When rhombohedral BaReF6 [R-3] is calculated with HSE06 hybrid DFT (remark: doubtful), the electron effective mass m* is 3.21 m0. We ran r²SCAN+D3(BJ) on triclinic C18H4F4N4Se4 [P-1] (remark: doubtful) and found that its electron effective mass m* is 2.04 m0. When trigonal H2Ca2O3 [P-3m1] (+0.8% uniaxial strain along [11-20]) is calculated with r²SCAN+rVV10, the electron effective mass m* is 0.52 m0. We ran DFT (PBEsol) on tetragonal B2AsP [P-4m2] and found that its electron effective mass m* is 0.33 m0. We ran DFT (PBEsol) on AgLiCdSiSe4 [I-4] and found that its electron effective mass m* is 0.16 m0. We ran rSCAN on PbSnS2 [Amm2] (+1% biaxial strain in the (001) plane, other dimensions held) and found that its electron effective mass m* is 0.22 m0. We ran r²SCAN+D4 on Bi2Se3 [P21/m] and found that its electron effective mass m* is 0.19 m0. Measurements on Bi2Se3 (trigonal, R-3m) find an electron mass of 0.15 m_e (density-of-states). We ran DFT (PBEsol) on corundum-type Mg4Ta2O9 [P-3c1] (-2% biaxial strain in the (11-20) plane) and found that its electron effective mass m* is 0.99 m0. We ran DFT (PBEsol) on titanite-type CaGe2O5 [C2/c] (+2.4% biaxial strain in the (100) plane) and found that its electron effective mass m* is 0.32 m0. We ran DFT (PBEsol) on rhombohedral Zn3InAlSe6 [R3] (+3% biaxial strain in the (0001) plane) and found that its electron effective mass m* is 0.13 m0. We ran HSE06 hybrid DFT on trigonal ordered Na0.5Li0.5ScS2 [P3m1] (-4.5% biaxial strain in the (0001) plane) and found that its electron effective mass m* is 0.66 m0. We ran DFT (PBEsol) on tetragonal Li2RaGeSe4 [I-42m] (-1.6% uniaxial strain along [100]) and found that its electron effective mass m* is 0.39 m0. We ran r2SCAN meta-GGA on monoclinic Mg2SnO4 [C2/m] (+0.75% uniaxial strain along [100]) and found that its electron effective mass m* is 0.32 m0. When CsRbLa2O4 [P-6m2] is calculated with r2SCAN meta-GGA, the electron effective mass m* is 0.63 m0. When orthorhombic ordered MgTe0.2Se0.8 [Immm] is calculated with DFT-LDA (remark: doubtful), the electron effective mass m* is 0.27 m0. When monoclinic C5Cl3MnO5Sn [P2_1/c] (+2% biaxial strain in the (001) plane, other dimensions held) is calculated with HSE06 hybrid DFT, the electron effective mass m* is 1.82 m0. We ran DFT (PBEsol) on tetragonal CuAlSe2 [P4_2/m] and found that its electron effective mass m* is 0.48 m0. When Mg3Hg2Se5 [I-4m2] (+0.75% biaxial strain in the (001) plane) is calculated with r2SCAN meta-GGA, the electron effective mass m* is 0.14 m0. We ran DFT (PBEsol) on monoclinic ordered Mg0.5Hg0.25Zn0.25S [Cm] and found that its electron effective mass m* is 0.15 m0. We ran DFT (PBEsol) on tetragonal Sr2SnZr3O9 [P4/mmm] and found that its electron effective mass m* is 0.87 m0. When orthorhombic Cu2CoI4 [Fmm2] is calculated with DFT (PBEsol) (remark: doubtful: the gap is so narrow that the bands may be inverted), the electron effective mass m* is 1.30 m0. When trigonal Li2GeF6 [P321] is calculated with HSE06 hybrid DFT, the electron effective mass m* is 0.78 m0. We ran rev-vdW-DF2 on monoclinic GaBr2I [C2/m] (on the lattice of ScBr2I) and found that its electron effective mass m* is 0.32 m0. We ran DFT (PBEsol) on rhombohedral Rb3VSeTe3 [R3m] and found that its electron effective mass m* is 1.08 m0. When 1T-HfSe2 is calculated with optB88-vdW, the electron effective mass m* is 0.47 m0. When orpiment (As2S3) (-2.4% uniaxial strain along [001]) is calculated with r²SCAN+D3(BJ), the electron effective mass m* is 1.28 m0. When monoclinic InTaP2O8 [C2/m] is calculated with DFT (PBEsol), the electron effective mass m* is 1.21 m0. When 4H-SiC is calculated with DFT-LDA, the electron effective mass m* is 0.36 m0. When it is measured, the electron mass is 0.36 m_e (4H, 300 K). We ran DFT (PBEsol) on monoclinic K2CaMn2Te4 [Cm] and found that its electron effective mass m* is 3.71 m0. When orthorhombic BSe [Fmm2] is calculated with mTASK (remark: doubtful), the electron effective mass m* is 0.37 m0. We ran BLYP+D3(BJ) on rhombohedral K4CdAs2 [R-3m] and found that its electron effective mass m* is 0.25 m0. We ran r2SCAN meta-GGA on CO2 [Cmce] (at 0.5 GPa) and found that its electron effective mass m* is 0.70 m0.